Relaxed structures from a DFT study of interstitial H in amorphous In-Ga-Sn oxide (In:Ga:Sn = 4:1:1)

They can include metastable forms and reference structures, such as a clean host or a free molecule. Learned potentials proposed many of the starting structures, and made any amorphous part.

A periodic cell (Ga10HIn40O95Sn10, charge +1), relaxed in HSE06:
156
Lattice="12.4992 0 0 0 12.4992 0 0 0 12.4992" pbc="T T T"
O 7.408 4.908 0.037
O 0.162 0.959 0.065
In 0.698 5.144 0.344
Sn 3.696 0.209 0.381
O 12.246 7.24 0.388
O 7.757 10.977 0.471
In 3.903 6.747 0.635
In 10.211 7.865 0.787
O 2.741 11.032 0.871
O 10.337 11.315 0.979
O 4.784 4.84 1.095
In 7.116 1.445 1.234
In 12.283 10.862 1.24
O 2.363 8.316 1.254
O 1.453 3.466 1.45
O 5.414 0.101 1.486
O 11.124 2.228 1.744
In 3.747 3.158 1.706
O 6.973 7.081 1.655
In 10.421 4.279 1.807
O 9.555 6.149 1.781
Sn 0.562 1.611 1.939
O 8.597 3.179 1.935
O 2.684 1.216 2.022
In 7.013 4.635 2.043
O 5.297 9.79 2.107
O 9.064 8.858 2.209
Sn 8.783 10.913 2.207
In 0.791 7.485 2.34
O 11.943 9.147 2.434
O 8.335 0.402 2.516
O 5.9 2.861 2.527
In 3.187 9.806 2.52
O 12.21 5.19 2.567
O 0.331 12.201 2.659
O 2.086 5.855 2.794
O 4.426 7.201 2.78
Ga 5.952 8.19 2.75
Ga 8.52 7.126 3.07
Ga 1.307 4.158 3.31
In 9.501 1.889 3.367
In 5.559 11.715 3.421
O 3.188 3.567 3.715
O 7.348 10.713 3.679
O 3.441 11.616 3.685
O 0.842 2.272 3.841
O 7.784 5.457 3.866
O 10.115 10.839 3.887
In 3.72 5.68 4.039
In 2.833 1.234 4.191
O 10.017 7.245 4.191
O 7.034 7.921 4.204
O 10.503 3.819 4.265
Sn 10.998 8.976 4.272
O 2.376 9.162 4.277
O 0.106 7.517 4.384
In 11.523 5.75 4.545
O 5.23 0.949 4.577
O 10.874 1.042 4.648
In 12.035 11.907 4.574
In 6.023 2.881 4.695
O 8.093 2.598 4.875
O 5.413 4.923 4.965
O 0.675 4.453 5.202
Ga 6.496 6.436 5.224
In 8.467 10.799 5.405
In 8.955 4.612 5.501
O 12.243 10.06 5.54
O 1.382 12.437 5.517
In 11.873 2.638 5.558
In 2.784 10.8 5.571
O 4.994 10.979 5.747
In 1.602 7.911 5.762
O 2.733 6.11 5.952
O 9.776 9.22 5.964
O 3.321 1.575 6.224
O 5.197 7.379 6.309
O 10.686 5.559 6.409
O 7.747 12.434 6.406
O 7.851 6.261 6.487
Sn 5.024 0.384 6.598
Ga 1.673 4.502 6.782
In 8.413 1.833 6.879
O 5.959 2.168 6.888
O 2.885 9.163 6.949
In 5.242 9.341 7.021
O 10.569 1.962 7.127
O 7.347 9.776 7.053
Ga 1.86 0.791 7.194
O 0.949 2.59 7.202
O 8.237 3.815 7.248
In 8.488 8.057 7.165
Ga 4.192 6.102 7.324
O 0.332 7.884 7.446
In 11.332 9.732 7.547
O 3.245 11.928 7.563
O 10.193 11.514 7.715
O 3.209 4.415 7.808
O 5.656 5.127 7.944
In 11.348 6.383 8.178
O 0.559 4.974 8.284
In 7.895 11.527 8.346
O 0.498 0.176 8.376
In 4.962 3.174 8.436
Sn 7.579 5.252 8.447
O 5.843 12.161 8.352
O 10.051 8.274 8.509
Sn 10.949 0.669 8.624
In 1.983 8.772 8.764
Ga 0.385 3.203 8.941
O 3.558 6.973 8.916
O 8.64 1.054 8.978
O 9.445 5.579 9.047
O 7.25 7.315 8.997
O 4.932 9.658 9.046
O 3.928 1.327 9.315
O -0.001 9.727 9.328
Sn 4.205 11.685 9.443
O 6.92 3.651 9.691
O 11.566 2.281 9.751
In 2.652 5.281 9.921
O 8.378 10.531 10.04
O 2.55 10.591 9.958
In 5.353 7.897 10.103
In 8.743 8.465 10.245
In 0.689 11.628 10.237
O 1.621 3.385 10.291
O 4.169 3.832 10.294
O 11.675 6.605 10.255
O 11.159 12.228 10.438
Sn 8.061 2.18 10.568
Ga 3.033 2.209 10.693
O 1.666 8.005 10.659
In 10.097 5.302 10.986
Sn 12.227 8.396 10.985
O 9.483 3.371 11.089
O 2.179 0.529 11.309
O 5.457 6.301 11.438
O 4.795 11.637 11.414
O 6.971 8.533 11.5
In 5.692 4.134 11.64
O 10.428 9.138 11.558
In 9.486 11.396 11.568
O 8.994 6.916 11.698
O 9.067 0.943 11.863
In 10.94 2.047 11.88
O 6.583 2.161 11.89
In 2.552 9.525 11.898
H 1.051 0.878 11.999
O 2.444 5.697 11.981
O 4.413 8.664 12.005
O 0.481 10.174 11.951
Ga 7.173 6.763 12.307
O 3.93 2.152 12.36
O 11.416 4.308 12.36
In 5.961 10.15 12.472

A periodic cell (Ga10HIn40O95Sn10, charge -1), relaxed in r2SCAN:
156
Lattice="12.4992 0 0 0 12.4992 0 0 0 12.4992" pbc="T T T"
O 7.438 4.858 0.019
In 5.961 10.026 0.038
In 0.777 4.88 0.095
Sn 3.81 0.233 0.244
O 12.212 7.226 0.304
O 7.786 10.786 0.564
O 2.809 11.054 0.748
In 10.222 7.835 0.813
In 3.912 6.736 0.859
O 10.322 11.348 1.026
In 7.249 1.383 1.12
O 4.865 4.825 1.134
In 12.289 10.893 1.188
O 5.492 0.113 1.418
O 1.501 3.377 1.391
O 2.349 8.366 1.357
O 11.213 2.111 1.615
In 3.846 3.103 1.728
O 7.007 7.159 1.655
Sn 0.682 1.463 1.789
In 10.491 4.218 1.808
O 9.574 6.106 1.82
O 2.796 1.163 1.949
O 8.655 3.104 1.887
In 7.038 4.564 2.016
In 0.745 7.339 2.22
O 5.258 9.805 2.164
Sn 8.805 10.874 2.291
O 9.2 8.812 2.395
O 11.923 9.106 2.356
O 5.953 2.791 2.517
O 12.263 5.186 2.546
In 3.095 9.975 2.534
O 8.285 0.345 2.589
O 2.197 5.791 2.673
O 0.48 12.088 2.689
Ga 5.981 8.23 2.819
O 4.496 7.182 2.906
Ga 8.542 7.05 3.116
Ga 1.337 4.105 3.211
In 9.52 1.832 3.35
In 5.602 11.78 3.385
O 0.857 2.214 3.727
O 3.223 3.506 3.722
O 7.333 10.654 3.743
O 3.473 11.71 3.719
O 7.779 5.386 3.855
O 10.14 10.866 3.93
In 3.673 5.663 4.119
In 2.824 1.276 4.244
O 10.54 3.779 4.189
O 7.096 7.889 4.24
Sn 10.948 8.925 4.193
O 10.009 7.122 4.313
O 0.116 7.509 4.292
O 2.379 9.316 4.321
O 5.275 0.943 4.604
O 10.9 0.974 4.597
In 11.602 5.709 4.551
In 12.125 11.864 4.593
In 6.056 2.874 4.689
O 8.15 2.583 4.865
O 5.414 4.908 4.987
O 0.785 4.483 5.081
Ga 6.509 6.398 5.224
In 11.86 2.586 5.504
In 9.008 4.572 5.497
O 12.247 9.979 5.532
In 8.49 10.839 5.469
O 1.382 12.497 5.631
In 1.541 8.037 5.715
In 2.782 10.92 5.653
O 2.701 6.293 5.903
O 9.757 9.202 5.935
O 4.942 11.021 5.856
O 3.372 1.544 6.284
O 5.235 7.38 6.299
O 10.838 5.331 6.446
O 7.604 12.426 6.444
O 7.9 6.229 6.465
Sn 5.1 0.418 6.679
Ga 1.664 4.389 6.727
O 6.054 2.219 6.835
In 8.351 1.824 6.906
O 0.794 2.633 7.008
O 2.864 9.246 6.982
In 5.204 9.325 7.038
O 10.49 1.871 7.084
In 8.46 8.061 7.144
O 7.316 9.784 7.079
O 8.27 3.82 7.266
Ga 4.157 6.11 7.255
O 3.363 4.367 7.358
O 0.288 7.869 7.429
Ga 1.9 0.964 7.462
In 11.317 9.722 7.551
O 10.106 11.48 7.715
O 3.261 12.063 7.822
O 5.651 5.2 7.992
In 11.378 6.312 8.184
O 0.427 0.006 8.403
In 4.871 3.265 8.355
O 0.812 4.969 8.379
In 7.832 11.517 8.411
Sn 7.582 5.254 8.455
O 10.051 8.227 8.49
O 5.8 12.192 8.509
Sn 10.964 0.65 8.604
In 1.899 8.794 8.748
O 3.548 7.001 8.85
O 8.584 1.029 9.002
O 2.202 2.163 8.957
O 7.265 7.326 8.966
Ga 0.62 3.165 9.089
O 9.458 5.558 9.063
O 4.942 9.61 9.085
H 4.765 1.73 9.248
O 12.438 9.721 9.368
Sn 4.156 11.528 9.579
O 11.696 2.232 9.733
O 6.951 3.746 9.758
In 2.466 5.59 10.045
In 5.347 7.824 10.095
O 2.493 10.434 10.05
O 8.336 10.475 10.068
O 3.962 4.02 10.236
O 11.671 6.526 10.245
In 8.747 8.408 10.237
In 0.733 11.784 10.439
O 11.041 12.297 10.517
Sn 7.994 2.165 10.569
O 1.622 7.832 10.583
Ga 2.885 2.434 10.673
O 1.371 3.744 10.812
O 2.772 0.407 10.875
O 9.571 3.182 11.045
In 10.059 5.187 11.003
Sn 12.175 8.355 10.962
O 5.513 6.252 11.414
O 5.005 11.551 11.427
O 6.974 8.474 11.489
In 5.61 4.139 11.578
O 10.376 9.145 11.579
In 9.412 11.317 11.623
O 9.018 6.869 11.712
In 10.985 1.774 11.848
O 6.482 2.179 11.863
In 2.517 9.367 11.94
O 0.484 10.092 11.935
O 8.843 0.857 11.979
O 2.494 5.859 12.141
O 4.407 8.554 12.06
O 3.881 2.254 12.281
Ga 7.186 6.717 12.316
O 11.357 4.301 12.388
O 0.263 0.581 12.478

A periodic cell (Ga10HIn40O95Sn10, charge -1), relaxed in HSE06:
156
Lattice="12.4992 0 0 0 12.4992 0 0 0 12.4992" pbc="T T T"
In 5.95 9.987 0.042
In 0.827 4.792 0.065
O 7.415 4.836 0.055
Sn 3.827 0.215 0.245
O 12.151 7.354 0.337
O 7.758 10.802 0.564
In 10.142 7.808 0.763
O 2.856 11.032 0.754
In 3.792 6.708 0.93
O 10.308 11.323 1.004
In 7.268 1.382 1.105
O 4.801 4.832 1.067
In 12.258 10.853 1.211
O 5.494 0.153 1.429
O 1.514 3.367 1.405
O 2.309 8.374 1.378
O 11.254 2.146 1.555
O 6.987 7.127 1.634
In 3.873 3.09 1.725
Sn 0.692 1.46 1.77
In 10.512 4.228 1.797
O 9.553 6.094 1.819
O 2.796 1.158 1.948
O 8.692 3.108 1.913
In 7.09 4.576 2.039
In 0.693 7.346 2.23
O 5.255 9.783 2.156
O 9.166 8.81 2.324
Sn 8.797 10.867 2.275
O 5.968 2.84 2.522
O 11.966 9.157 2.459
In 3.102 9.959 2.545
O 8.319 0.355 2.554
O 12.259 5.183 2.594
O 2.193 5.805 2.645
O 0.451 12.101 2.66
Ga 5.971 8.194 2.787
O 4.478 7.17 2.92
Ga 8.557 7.066 3.118
Ga 1.338 4.103 3.215
In 9.499 1.844 3.38
In 5.592 11.798 3.369
O 0.864 2.209 3.714
O 3.22 3.513 3.7
O 7.322 10.694 3.726
O 3.483 11.701 3.717
O 7.809 5.398 3.871
O 10.11 10.843 3.922
In 3.665 5.646 4.118
In 2.809 1.26 4.228
O 10.55 3.774 4.243
O 7.088 7.881 4.211
Sn 10.972 8.942 4.239
O 10.044 7.157 4.28
O 0.137 7.504 4.325
O 2.378 9.332 4.338
O 5.284 0.942 4.608
O 10.915 0.973 4.561
In 11.619 5.713 4.58
In 12.124 11.859 4.567
In 6.06 2.871 4.693
O 8.144 2.588 4.879
O 5.428 4.914 4.958
O 0.812 4.486 5.1
Ga 6.514 6.405 5.228
In 11.861 2.561 5.498
In 9.016 4.584 5.514
In 8.459 10.824 5.453
O 12.213 10.01 5.556
O 1.372 12.469 5.62
In 1.57 8.03 5.728
In 2.782 10.919 5.655
O 2.751 6.32 5.885
O 9.737 9.214 5.945
O 4.922 11.033 5.885
O 3.351 1.514 6.258
O 5.263 7.396 6.327
O 10.829 5.392 6.456
O 7.907 6.243 6.463
O 7.657 12.425 6.457
Sn 5.071 0.424 6.689
O 6.042 2.204 6.826
Ga 1.662 4.333 6.753
In 8.355 1.832 6.917
O 0.784 2.605 6.999
O 2.847 9.26 7.002
O 10.492 1.841 7.076
In 8.445 8.074 7.15
In 5.2 9.338 7.051
O 7.305 9.792 7.074
O 8.258 3.828 7.258
O 3.37 4.369 7.347
Ga 4.166 6.117 7.253
O 0.297 7.883 7.432
Ga 1.896 0.948 7.468
In 11.297 9.735 7.571
O 10.119 11.484 7.766
O 3.264 12.075 7.842
O 5.667 5.191 7.973
In 11.372 6.352 8.19
In 4.889 3.279 8.343
O 0.428 0.017 8.435
O 0.83 4.932 8.406
In 7.832 11.537 8.409
Sn 7.588 5.264 8.458
O 10.037 8.233 8.481
O 5.787 12.181 8.502
Sn 10.969 0.647 8.611
In 1.872 8.813 8.759
O 2.201 2.15 8.947
O 3.54 6.977 8.855
O 7.282 7.332 8.947
O 8.579 1.056 9.013
Ga 0.622 3.136 9.113
O 9.469 5.534 9.054
O 4.924 9.6 9.09
H 4.766 1.738 9.212
O 12.425 9.733 9.375
Sn 4.154 11.521 9.591
O 11.674 2.233 9.729
O 6.992 3.755 9.761
In 2.491 5.55 10.02
In 5.337 7.826 10.094
O 2.491 10.44 10.065
O 8.324 10.481 10.052
O 3.976 3.994 10.238
O 11.659 6.572 10.236
In 8.725 8.415 10.226
In 0.725 11.774 10.453
O 11.033 12.302 10.527
Sn 8.035 2.199 10.579
O 1.6 7.879 10.592
Ga 2.925 2.396 10.656
O 1.402 3.689 10.818
O 2.825 0.396 10.862
In 10.082 5.2 10.981
Sn 12.164 8.384 10.981
O 9.608 3.191 11.122
O 5.62 6.202 11.268
O 5.003 11.51 11.438
O 6.957 8.476 11.483
O 10.341 9.142 11.547
In 5.62 4.131 11.583
In 9.385 11.309 11.614
O 8.983 6.849 11.677
In 10.981 1.707 11.85
O 6.518 2.185 11.857
In 2.519 9.356 11.947
O 8.852 0.852 11.966
O 0.483 10.12 11.95
O 2.444 5.889 12.093
O 4.384 8.474 12.085
O 3.893 2.223 12.291
Ga 7.16 6.689 12.291
O 0.295 0.604 12.45
O 11.374 4.452 12.411

A periodic cell (Ga10HIn40O95Sn10, charge -1), relaxed in r2SCAN:
156
Lattice="12.4992 0 0 0 12.4992 0 0 0 12.4992" pbc="T T T"
In 0.773 4.85 0.004
O 7.423 4.826 -0.001
In 5.935 10.069 0.02
O 0.119 0.482 0.085
Sn 3.753 0.255 0.26
O 12.224 7.18 0.316
O 7.734 10.862 0.573
In 3.907 6.722 0.795
In 10.229 7.832 0.827
O 2.815 11.04 0.78
O 10.283 11.299 1.034
O 4.843 4.818 1.135
In 7.235 1.383 1.171
In 12.258 10.906 1.216
O 2.363 8.331 1.343
O 5.454 0.119 1.432
O 1.443 3.361 1.351
O 11.168 2.119 1.674
In 3.83 3.098 1.726
O 6.986 7.07 1.672
Sn 0.629 1.453 1.811
In 10.489 4.221 1.825
O 9.575 6.098 1.832
O 2.75 1.174 1.941
O 8.649 3.122 1.94
In 7.033 4.582 2.02
In 0.741 7.319 2.217
O 5.27 9.786 2.161
O 11.892 9.077 2.347
Sn 8.779 10.876 2.304
O 9.148 8.807 2.376
O 5.946 2.803 2.533
In 3.109 9.95 2.544
O 8.318 0.369 2.615
O 12.237 5.149 2.612
O 2.162 5.757 2.672
O 0.448 12.091 2.734
Ga 5.965 8.19 2.799
O 4.464 7.166 2.872
Ga 8.546 7.046 3.128
Ga 1.301 4.081 3.205
In 9.539 1.859 3.425
In 5.593 11.765 3.399
O 0.815 2.225 3.734
O 3.181 3.493 3.707
O 3.476 11.726 3.728
O 7.339 10.676 3.771
O 7.788 5.376 3.884
O 10.136 10.87 3.935
In 3.659 5.649 4.099
In 2.748 1.251 4.233
O 7.086 7.881 4.223
Sn 10.95 8.925 4.203
O 10.545 3.761 4.29
O 10.019 7.124 4.311
O 0.127 7.488 4.289
O 2.392 9.338 4.335
O 5.385 0.934 4.634
In 11.606 5.696 4.597
In 12.094 11.879 4.635
O 10.888 1.009 4.739
In 6.067 2.884 4.712
O 8.146 2.582 4.951
O 5.404 4.899 4.97
O 0.746 4.377 5.193
Ga 6.519 6.38 5.205
In 9.015 4.58 5.548
O 12.251 9.97 5.512
In 8.505 10.862 5.497
O 1.359 0.031 5.608
In 11.926 2.594 5.657
In 1.532 8.06 5.713
In 2.776 10.947 5.68
O 4.984 11.007 5.824
O 2.674 6.296 5.876
O 9.745 9.196 5.934
O 3.381 1.519 6.226
O 5.225 7.378 6.242
O 10.829 5.392 6.492
O 7.88 6.224 6.481
O 7.61 12.449 6.495
Sn 5.132 0.408 6.644
Ga 1.682 4.522 6.801
O 6.012 2.232 6.939
In 8.418 1.825 6.984
O 2.875 9.226 6.984
In 5.205 9.305 7.003
O 7.317 9.804 7.082
O 10.588 1.921 7.249
Ga 4.174 6.143 7.235
In 8.453 8.062 7.16
O 8.341 3.82 7.347
O 3.401 4.402 7.314
O 0.876 2.733 7.391
O 0.259 7.935 7.409
In 11.325 9.702 7.549
Ga 2.063 1.023 7.585
O 10.178 11.494 7.648
O 3.291 11.943 7.711
O 5.646 5.212 7.98
In 11.406 6.341 8.225
In 4.821 3.269 8.345
O 0.591 0.04 8.445
O 0.983 5.285 8.373
In 7.775 11.519 8.446
Sn 7.537 5.252 8.475
O 10.044 8.251 8.498
O 5.769 12.361 8.571
Sn 11.072 0.553 8.651
In 1.878 8.832 8.75
O 3.62 7.053 8.838
O 3.265 1.839 8.905
O 7.195 7.383 8.949
O 8.574 0.984 9.029
Ga 0.128 3.437 9.127
H 11.281 4.264 9.057
O 9.321 5.736 9.137
O 5.008 9.659 9.056
O 12.449 9.721 9.38
Sn 4.167 11.495 9.511
O 6.851 3.641 9.713
In 2.507 5.598 9.948
O 11.898 1.921 9.96
In 5.355 7.845 10.097
O 8.296 10.445 10.069
O 2.501 10.481 10.058
O 4.002 4.006 10.21
In 8.74 8.36 10.24
O 11.641 6.569 10.281
In 0.72 11.834 10.533
O 11.033 12.088 10.481
Sn 7.993 2.143 10.575
Ga 2.848 2.41 10.643
O 1.375 3.674 10.589
O 1.639 7.858 10.587
O 9.594 3.174 10.924
In 10.061 5.185 10.984
Sn 12.184 8.38 10.981
O 2.515 0.493 11.059
O 5.487 6.256 11.439
O 4.924 11.61 11.398
O 6.978 8.475 11.529
In 5.59 4.113 11.6
O 10.364 9.126 11.591
In 9.396 11.276 11.624
O 9.013 6.852 11.751
In 10.93 1.75 11.906
O 6.506 2.149 11.891
In 2.513 9.389 11.943
O 8.895 0.858 11.981
O 4.407 8.589 12.025
O 0.483 10.079 11.977
O 2.507 5.776 12.058
O 3.904 2.28 12.258
Ga 7.181 6.7 12.322
O 11.353 4.256 12.376

A periodic cell (Ga10HIn40O95Sn10, charge -1), relaxed in HSE06:
156
Lattice="12.4992 0 0 0 12.4992 0 0 0 12.4992" pbc="T T T"
In 5.925 10.052 0.017
O 0.129 0.486 0.091
O 7.394 4.829 0.051
Sn 3.745 0.227 0.277
O 12.147 7.37 0.346
O 7.711 10.871 0.568
In 3.877 6.698 0.753
In 10.139 7.813 0.76
O 2.841 11.011 0.799
O 10.273 11.281 1.004
O 4.781 4.793 1.113
In 7.241 1.361 1.159
In 12.239 10.897 1.235
O 2.349 8.306 1.333
O 5.444 0.137 1.448
O 1.458 3.342 1.355
O 11.194 2.162 1.609
O 6.995 7.082 1.663
Sn 0.623 1.459 1.804
In 3.866 3.052 1.755
In 10.513 4.245 1.754
O 9.552 6.096 1.82
O 2.74 1.159 1.959
O 8.693 3.141 1.957
In 7.086 4.573 2.054
In 0.701 7.329 2.211
O 5.256 9.767 2.155
O 9.142 8.818 2.311
Sn 8.779 10.88 2.281
O 11.99 9.165 2.467
O 8.367 0.387 2.576
O 5.972 2.82 2.551
In 3.109 9.896 2.551
O 12.209 5.135 2.654
O 2.125 5.766 2.675
O 0.406 12.125 2.721
O 4.459 7.133 2.828
Ga 5.952 8.167 2.774
Ga 8.555 7.074 3.118
Ga 1.289 4.087 3.199
In 9.535 1.891 3.437
In 5.559 11.764 3.393
O 0.81 2.235 3.723
O 3.168 3.496 3.696
O 7.323 10.712 3.732
O 3.462 11.692 3.727
O 7.803 5.396 3.897
O 10.106 10.855 3.926
In 3.662 5.63 4.055
In 2.697 1.211 4.229
O 7.068 7.878 4.204
Sn 10.986 8.946 4.234
O 10.044 7.17 4.269
O 0.147 7.474 4.32
O 10.544 3.754 4.362
O 2.438 9.287 4.359
In 11.597 5.702 4.607
In 12.073 11.881 4.614
O 5.372 0.918 4.651
O 10.898 1.023 4.716
In 6.066 2.861 4.729
O 8.135 2.58 4.956
O 5.401 4.891 4.952
O 0.738 4.368 5.223
Ga 6.517 6.377 5.199
O 12.226 10.005 5.534
In 8.464 10.83 5.457
In 9.013 4.592 5.563
O 1.353 12.483 5.572
In 11.926 2.594 5.654
In 1.572 8.006 5.728
In 2.761 10.915 5.676
O 4.961 11.004 5.839
O 2.718 6.238 5.876
O 9.735 9.212 5.936
O 3.338 1.514 6.215
O 5.233 7.381 6.251
O 10.8 5.473 6.49
O 7.876 6.235 6.477
O 7.698 12.439 6.493
Sn 5.069 0.401 6.652
Ga 1.674 4.524 6.82
O 5.974 2.201 6.94
In 8.456 1.82 6.977
O 2.859 9.215 7.007
In 5.207 9.306 7.003
In 8.448 8.065 7.147
O 7.309 9.796 7.065
O 10.614 1.905 7.249
Ga 4.2 6.142 7.247
O 8.318 3.81 7.328
O 0.881 2.731 7.41
O 0.27 7.959 7.405
O 3.332 4.454 7.539
Ga 2.08 1.032 7.623
In 11.307 9.713 7.554
O 10.212 11.508 7.712
O 3.298 11.941 7.712
O 5.675 5.166 7.917
In 11.413 6.384 8.219
In 4.853 3.259 8.36
O 0.939 5.29 8.377
In 7.803 11.542 8.425
O 0.616 0.081 8.492
Sn 7.549 5.251 8.467
O 10.016 8.265 8.48
O 5.773 12.314 8.533
Sn 11.101 0.557 8.665
In 1.835 8.875 8.763
O 3.327 1.799 8.913
O 3.659 7.029 8.86
O 8.553 1.03 9.033
O 7.188 7.354 8.953
O 5.004 9.63 9.047
Ga 0.121 3.429 9.12
H 11.284 4.29 9.119
O 9.338 5.706 9.104
O 12.425 9.756 9.376
Sn 4.196 11.456 9.499
O 6.9 3.679 9.736
In 2.579 5.498 9.846
O 11.843 1.951 9.961
O 8.279 10.451 10.04
In 5.349 7.834 10.109
O 2.511 10.508 10.059
O 4.063 3.941 10.241
In 8.715 8.364 10.216
O 11.613 6.654 10.259
O 1.43 3.611 10.543
O 11.035 12.126 10.515
Sn 8.03 2.183 10.59
O 1.607 7.939 10.595
In 0.73 11.846 10.563
Ga 2.906 2.353 10.652
In 10.114 5.2 10.934
Sn 12.163 8.434 10.996
O 2.501 0.497 11.103
O 9.607 3.193 11.082
O 5.489 6.25 11.446
O 4.912 11.596 11.396
O 6.966 8.475 11.521
O 10.31 9.141 11.546
In 5.608 4.11 11.642
In 9.373 11.253 11.603
O 8.979 6.826 11.7
In 10.911 1.644 11.905
O 6.544 2.166 11.898
O 2.495 5.799 11.948
In 2.501 9.389 11.944
O 8.878 0.829 11.954
O 4.393 8.583 12.019
O 0.476 10.133 11.981
O 3.923 2.233 12.292
Ga 7.167 6.692 12.322
O 11.42 4.435 12.369
In 0.885 4.708 12.409
